Computed values

At the MACE-MPA-0 (machine-learned potential) level, Ru7Pt (Fmm2) shows a mean atomic volume of 14 Å³ per atom. According to r2SCAN meta-GGA, ordered Mg0.25Hg0.75S0.75Se0.25 (No. 160) has an enthalpy of formation of -0.6 eV atom⁻¹. At the MS1 level, beta-Nb2C shows a mean atomic volume of 14 Å³ per atom. According to DFT (PBEsol), SrMgPdGe2 (No. 119) has a bulk modulus of 73 GPa.